Crystal; Symmetry; System; Method; Remark; Result
In-Ga-O in the amorphous phase (In:Ga at. ratio 3:1); -; Ga atom (bonded to 4 O at 1.78 to 1.90 Å), pristine, quenched model 4; LAK on r²SCAN geometries; "such values missed their lab check; a learned potential made the glass"; NQCC C_Q for Ga-71 -18.7 MHz
diethylzinc on clean Cu(100); -; associative (non-dissociative) adsorption at 0.99 nm⁻²; rev-vdW-DF2; the same calculation in r2SCAN+rVV10 missed its lab check; adsorption energy E_ads (negative = exothermic) -1.09 eV
electron attachment to an isolated SiF2(OH) molecule with dissociation into neutral SiF2 and the OH⁻ anion; -; -; PBE0-D3(BJ)//ωB97X-D3(BJ); not checked against measurements; thermochemical threshold Eth(0 K) 1.87 eV
gas-phase abstraction reaction of InF3 with CH3 to give InF2 and CH3F; -; -; ωB97M-V//ωB97X-D3(BJ); this method missed its lab check on activation energies; ΔH‡ (298 K, doublet path, vs. separated reactants) 67.0 kJ mol⁻¹
4H-SiC; P63mc; Al migration by the vacancy mechanism, path: the lowest for long-range travel within one plane, on Si's site, paired with a vacancy of Si, charge -1; PBEsol; "the pair may not be bound; not checked against measurements"; migration barrier 5.37 eV
In-Zn-O in the amorphous phase (In:Zn at. ratio 1:5); -; "H atom (of a hydroxyl; nearest O at 0.996 and 1.63 Å; its O has Zn at 1.95 Å (which has 4 O), In at 2.23 Å (5 O)) at interstitial H (charge -1; as a hydroxyl; nearest metals Zn at 2.4 Å, Zn at 2.5 Å, In at 2.6 Å, Zn at 2.7 Å and In at 2.9 Å)"; HSE06 on r²SCAN geometries; "such values missed their lab check, which had only other elements; a learned potential made the glass; it may ionize in a larger cell; metals trap two of the electrons, and in HSE06 such forms are almost never as stable as charge +1"; "²H quadrupolar coupling constant (C_Q) 0.200 MHz; EFG tensor asymmetry 0.10"
gaseous ZnH(OSiMe3)⁺; -; doublet, cation of: hydrido(trimethylsiloxo)zinc; ωB97X-D3(BJ); -; "charge on the Zn atom from Hirshfeld population analysis (HPA) 0.60 e; charge from Hirshfeld population analysis on the lone H bound to the central Zn -0.10 e; Hirshfeld charge on the trimethylsiloxo ligand 0.50 e; Hirshfeld spin population ρ_spin(Zn) 0.01; Hirshfeld spin on the terminal H bound directly to the central Zn 0.00; Hirshfeld spin population on the trimethylsiloxo ligand 0.99"
GaN; -; hydrogen at an interstitial site complexed with scandium substituting for gallium, total spin moment of 1 μB in the 0 charge state and 0 μB in the -1 charge state; DD-r²SCAN; "one charge is never the lowest (negative U); the pair isn't bound at some charges; such values missed their lab check"; "energy released on relaxing charge state 0 from the equilibrium geometry of charge state -1 to its own 0.84 eV; SHR in charge state 0, from the geometry of charge state -1 19; ħω_eff, charge state q = 0, along the 0/-1 configuration coordinate 40 meV; energy released on relaxing charge state -1 from the equilibrium geometry of charge state 0 to its own 1.14 eV; SHR in charge state -1, from the geometry of charge state 0 23; ħω_eff, charge state q = -1, along the 0/-1 configuration coordinate 47 meV"